Simulation summary

gas-phase protolysis Ru(Me-amd)2(CO)2 + CH3OH → Ru(Me-amd)(CH3O)(CO)2 + HMe-amd, HMe-amd: N,N'-dimethylacetamidine, Me-amd: N,N'-dimethylacetamidinate | ωB97X-D3(BJ) | entropy of activation at 298 K with respect to the free reactants (singlet channel, 1 bar standard state): -184.9 J/(mol K) | zero-point vibrational energy contribution to the enthalpy of activation from separated reactants along the singlet path: 6.9 kJ mol⁻¹
reaction MoOCl₃ + CH₃CH(CH₃)OH → MoO(CH₃CH(CH₃)O)Cl₂ + HCl in the gas phase | ωB97X-D3(BJ) | entropy of activation at 298 K and 1 bar (doublet pathway, from separated reactants): -196.0 J/(mol K) | ZPE contribution to ΔH‡ relative to the separated reactants on the doublet surface: -7.1 kJ mol⁻¹